DFT results

According to r²SCAN, NpAg2Y2S6 [C2/m] has a volume of 24.3 Å³/atom.